Calculated properties

La2YIn3Se5S in P1 was studied in SOGGA (remark: doubtful: it includes the strain energy of another functional's geometry), where its energy of mixing from La2YIn3S6 and La2YIn3Se6 in the C2/m structure equals -0.792 meV/atom.